Computed values

r²SCAN predicts that a Si dopant on a Se site in MgZn7Se8 in F-43m, no. 216 (an ordered alloy, on the 16e site with 4 Zn neighbours at a mean 2.47 Å) has a net atomic charge of Si from Bader analysis, defect charge state +4 of 0.92 e, a net atomic charge of Si from Bader analysis, defect charge state +2 of 0.49 e, a net atomic charge of Si from Bader analysis, defect charge state 0 of -0.24 e and a net atomic charge of Si from Bader analysis, defect charge state -2 of -0.20 e.